| Crystal | Space group | Case | Functional | Remark | Result |
|---|---|---|---|---|---|
| LiGaSeS | I2<sub>1</sub>2<sub>1</sub>2<sub>1</sub>, no. 24 | ε<sub>biax</sub> = -0.75% in the (001) plane | r²SCAN | doubtful: two programs disagree under PBEsol | d<sub>min</sub>(S–first shell) 2.295 angstrom |
| Sr<sub>4</sub>Sb<sub>2</sub>O | I4mm, no. 107 | -1% strain applied along the [001] axis | r²SCAN | without LO-TO splitting | ω<sub>max</sub>(Γ) 297 cm⁻¹ |